{"compound": "beta-Ga2O3", "system": "Tc on Ga's site, on the Ga site with 6 O neighbours at a mean 2.00 Å, net spin 1 μB at charge +3 and 2 μB at charge +2, in a metastable form at charge +3", "method": "HSE06", "remark": "the host also self-traps holes; such energies were too low in their lab check", "E_abs for hole photoemission to the valence band from q = +3 (vertical) [eV]": 1.21}
{"compound": "baddeleyite (zirconia)", "system": "point defect Al_{Zr}, net spin 1 μB at charge 0 and 0 μB at charge -1", "method": "HSE06", "remark": "the same atoms are lower as another defect; the host also self-traps holes; such energies were too low in their lab check", "E_abs for hole photoemission to the valence band from q = 0 (vertical) [eV]": 2.38}
{"compound": "baddeleyite-type hafnium oxide", "system": "V_{O}–F_{O}, on the O site with 4 Hf neighbours at a mean 2.20 Å and the O site with 3 Hf neighbours at a mean 2.08 Å, net spin 1 μB at charge 0 and 0 μB at charge -1", "method": "HSE06", "remark": "such energies were too low in their lab check", "vertical optical ionization energy, electron to the conduction band, initial charge state -1 [eV]": 1.05}